{"compound": "ordered KAuSe0.25S1.75", "space_group": "Imm2, orthorhombic", "method": "v2-sregTM", "harmonic average of the effective mass of holes over crystal directions [mₑ]": 2.244}